formula, system, method, remark, smallest bond length between O of the adsorbate and Ru of the surface [angstrom]
atomic O adsorbed on Ru(10-15) precovered with 14.8 O per nm², 1.35 nm² cell, rev-vdW-DF2, "the layer rearranges into a higher form than its reference, and a lower one may exist; the search may have missed a lower arrangement of the layer", 1.89